| compound | theory | remark | result |
|---|---|---|---|
| one strontium atom on an unsupported, defect-free monolayer of 1T-PtS$_2$ | r2SCAN+rVV10 | not checked against measurements; assumes that the spin changes freely | through-plane migration barrier across the sheet from the landing site 3.86 eV; through-sheet diffusion barrier from the deepest site 4.03 eV |
| single Al atom on freestanding 1T-ZrS$_2$ monolayer with one S vacancy in the top S layer | HSE06+rVV10 on r2SCAN+rVV10 geometries | not checked against measurements | energy barrier for penetration through the sheet from above, measured from the landing site 1.82 eV; E$_a$ for penetration of the sheet from below, from the landing site 1.47 eV |
| one Ca atom on free-standing pristine monolayer 1T-PtS2 | rev-vdW-DF2 on r2SCAN+rVV10 geometries | not checked against measurements | through-plane migration barrier across the sheet from the landing site 2.91 eV; through-sheet diffusion barrier from the deepest site 3.07 eV |
| Cu single atom + 2 V_S (adjacent, both top layer) in free-standing 1H-MoS$_2$ monolayer | rev-vdW-DF2 on r2SCAN+rVV10 geometries | not checked against measurements | energy barrier for penetration through the sheet from above, measured from the landing site 3.81 eV; E$_a$ for penetration of the sheet from below, from the landing site 2.80 eV |
| Pd/1H-MoS$_2$ monolayer with one upper-face S monovacancy (one Pd atom, no substrate) | rev-vdW-DF2 on r2SCAN+rVV10 geometries | not checked against measurements | energy barrier for penetration through the sheet from above, measured from the landing site 5.99 eV; E$_a$ for penetration of the sheet from below, from the landing site 4.11 eV |
| one Cr atom on free-standing monolayer 1H-WSe2 with two neighbouring empty Se columns | HSE06+rVV10 on r2SCAN+rVV10 geometries | not checked against measurements; assumes that the spin changes freely; leaving the opening costs more | through-plane migration barrier across the sheet from the landing site 1.90 eV |
| one Hf atom on suspended single-layer 1H-MoSe$_2$ with a vacancy cluster of one Mo plus three nearest-neighbour Se atoms, cut from the top face | r2SCAN+rVV10 | not checked against measurements; the atom falls into the opening, which then holds it; leaving the opening costs more | energy barrier for penetration through the sheet from above, measured from the landing site 0.00 eV; E$_a$ for penetration of the sheet from below, from the landing site 0.00 eV |
| one Ti atom on suspended single-layer 1H-WS$_2$ with two adjacent S2 double vacancies, each an empty column | rev-vdW-DF2 on r2SCAN+rVV10 geometries | not checked against measurements; assumes that the spin changes freely; leaving the opening costs more | through-plane migration barrier across the sheet from the landing site 2.98 eV |
| one Mo atom on free-standing pristine monolayer 1H-WSe2 | rev-vdW-DF2 on r2SCAN+rVV10 geometries | not checked against measurements; a trap on the path costs more to leave; assumes that the spin changes freely | through-plane migration barrier across the sheet from the landing site 0.29 eV |
| single Co atom on freestanding 1T-SnS$_2$ monolayer with one S vacancy in the top S layer | RPBE on r2SCAN+rVV10 geometries | not checked against measurements; from below, a trap on the path costs more to leave | energy barrier for penetration through the sheet from above, measured from the landing site 1.44 eV; E$_a$ for penetration of the sheet from below, from the landing site 2.16 eV |
| one Rh atom on free-standing monolayer 1H-WS2 with two S vacancies, one in each face and as close as they can be | RPBE on r2SCAN+rVV10 geometries | not checked against measurements | through-plane migration barrier across the sheet from the landing site 3.67 eV |
| GaS monolayer, free-standing, with one top-side S point vacancy and one Mg atom | rev-vdW-DF2 on r2SCAN+rVV10 geometries | not checked against measurements; a trap on the path costs more to leave; from below, a trap on the path costs more to leave | energy barrier for penetration through the sheet from above, measured from the landing site 1.28 eV; E$_a$ for penetration of the sheet from below, from the landing site 1.03 eV |
| single Ag adatom on free-standing pristine graphene under 6% biaxial tensile strain | RPBE on r2SCAN+rVV10 geometries | not checked against measurements | through-plane migration barrier across the sheet from the landing site 9.08 eV |
| isolated Al atom on free-standing monolayer 1H-MoS$_2$ containing a tilt grain boundary of misorientation angle 21.8° made of 5- and 7-membered rings with S-S homoelemental bonds | r2SCAN+rVV10 | not checked against measurements; a trap on the path costs more to leave; the highest hop lies on one face, not in the crossing; leaving the opening costs more | through-plane migration barrier across the sheet from the landing site 0.29 eV |
| one Ni atom on free-standing pristine monolayer 1T-PtS2 | HSE06+rVV10 on r2SCAN+rVV10 geometries | not checked against measurements; may not be converged | through-plane migration barrier across the sheet from the landing site 1.87 eV |
| Sb adatom on free-standing O-doped 1H-TaS$_2$ monolayer (one upper-face S replaced by O) | rev-vdW-DF2 | not checked against measurements | energy barrier for penetration through the sheet from above, measured from the landing site 4.37 eV; E$_a$ for penetration of the sheet from below, from the landing site 4.49 eV |
| one Ta atom on defect-free freestanding single-layer 1H-WSe$_2$ | r2SCAN+rVV10 | not checked against measurements; a trap on the path costs more to leave; the highest hop lies on one face, not in the crossing; assumes that the spin changes freely | through-plane migration barrier across the sheet from the landing site 0.41 eV |
| Fe single atom on free-standing 1L h-BN with a four-atom vacancy cluster (one N plus three neighbours) terminated by 6 H, one per rim atom | HSE06+rVV10 on r2SCAN+rVV10 geometries | not checked against measurements | through-plane migration barrier across the sheet from the landing site 0.79 eV |
| one Pt atom on suspended single-layer 1H-MoS$_2$ with a vacancy cluster of one Mo plus three nearest-neighbour S atoms, cut from the top face | HSE06+rVV10 on r2SCAN+rVV10 geometries | not checked against measurements; a trap on the path costs more to leave; from below, a trap on the path costs more to leave; leaving the opening costs more | E$_a$ for penetration of the sheet from below, from the landing site 0.91 eV |
| Li single atom on free-standing 1L 1T-PtSe$_2$ with one V_Pt | rev-vdW-DF2 on r2SCAN+rVV10 geometries | not checked against measurements; a trap on the path costs more to leave | energy barrier for penetration through the sheet from above, measured from the landing site 0.52 eV; E$_a$ for penetration of the sheet from below, from the landing site 0.92 eV |
| one Y atom on free-standing monolayer 1H-TaS2 with two S vacancies, one in each face and as close as they can be | r2SCAN+rVV10 on rev-vdW-DF2 geometries | not checked against measurements; noisy, as this method makes the sheet falsely magnetic | through-plane migration barrier across the sheet from the landing site 2.66 eV |
| V single atom on free-standing 1L h-BN with a four-atom vacancy cluster (one N plus three neighbours) terminated by 6 H, one per rim atom | HSE06+rVV10 on r2SCAN+rVV10 geometries | not checked against measurements | through-plane migration barrier across the sheet from the landing site 1.03 eV |
| Na single atom + 2 V_S (adjacent, both top layer) in free-standing 1H-MoS$_2$ monolayer | HSE06+rVV10 on r2SCAN+rVV10 geometries | not checked against measurements | energy barrier for penetration through the sheet from above, measured from the landing site 6.59 eV; E$_a$ for penetration of the sheet from below, from the landing site 6.34 eV |
| isolated Ag atom on a suspended pristine InSe monolayer | rev-vdW-DF2 on r2SCAN+rVV10 geometries | not checked against measurements | through-plane migration barrier across the sheet from the landing site 0.83 eV |
| one K atom on suspended single-layer 1H-TaS$_2$ with two vertically aligned S vacancies, one per face | r2SCAN+rVV10 on rev-vdW-DF2 geometries | not checked against measurements; noisy, as this method makes the sheet falsely magnetic | through-plane migration barrier across the sheet from the landing site 4.45 eV |
| single Sc atom on free-standing monolayer 1H-MoSe$_2$ with a single Mo vacancy | r2SCAN+rVV10 | not checked against measurements; the atom falls into the opening, which then holds it; leaving the opening costs more | through-plane migration barrier across the sheet from the landing site 0.00 eV |
| Cd/1H-WSe$_2$ monolayer with one upper-face Se monovacancy (one Cd atom, no substrate) | rev-vdW-DF2 on r2SCAN+rVV10 geometries | not checked against measurements | energy barrier for penetration through the sheet from above, measured from the landing site 5.20 eV; E$_a$ for penetration of the sheet from below, from the landing site 5.52 eV |
| Mo single atom on free-standing 1L h-BN with a four-atom vacancy cluster (one N plus three neighbours) terminated by 6 H, one per rim atom | r2SCAN+rVV10 | not checked against measurements; assumes that the spin changes freely | through-plane migration barrier across the sheet from the landing site 1.90 eV |
| single Ni atom on freestanding graphene containing a C monovacancy at 6% biaxial tension | rev-vdW-DF2 on r2SCAN+rVV10 geometries | not checked against measurements; the saddle is unconfirmed; assumes that the spin changes freely; leaving the opening costs more | through-plane migration barrier across the sheet from the landing site 0.68 eV |
| one Mg atom on free-standing graphene with a 21.8° tilt boundary of pentagons and heptagons | r2SCAN+rVV10 | not checked against measurements; assumes that the spin changes freely | through-plane migration barrier across the sheet from the landing site 6.26 eV |
| one Li atom on free-standing graphene with a divacancy whose 4 rim atoms each carry one H | rev-vdW-DF2 on r2SCAN+rVV10 geometries | not checked against measurements | through-plane migration barrier across the sheet from the landing site 0.59 eV |
| one Cu atom on suspended single-layer 1T-HfSe$_2$ with a closest-spaced pair of V_Se, one per face | HSE06+rVV10 on r2SCAN+rVV10 geometries | not checked against measurements; the empty opening is metastable; leaving the opening costs more | through-plane migration barrier across the sheet from the landing site 0.69 eV |